Q: What does HSE06 give for an As vacancy near the interface of pseudomorphic In0.5Ga0.5P on GaAs(001) (7.7 Å into the GaAs from interface 1, at a site bonded to 4 Ga) (remark: one site in one model; one charge is only metastable; this method missed its lab check)?
A: The defect transition level above the valence band of GaAs for charge +2 → +1, without lattice relaxation after the transition is 0.42 eV, the structural relaxation energy after vertical charging, q = +2 to q = +1 is 0.65 eV and the 1D configuration coordinate offset ΔQ, charge states +2/+1 is 11.5 amu^½ Å.

Task: estimate the HSE06 result for an As vacancy near the interface of HfO2 on GaAs(110) (7.1 Å into the GaAs from interface 1, the upper (110) face of GaAs against HfO2, at a site bonded to 4 Ga) (remark: one site in one model; one charge is only metastable; this method missed its lab check).
Answer: defect transition level above the valence band of GaAs for charge +2 → +1, without lattice relaxation after the transition 0.45 eV, structural relaxation energy after vertical charging, q = +2 to q = +1 0.78 eV and 1D configuration coordinate offset ΔQ, charge states +2/+1 11.2 amu^½ Å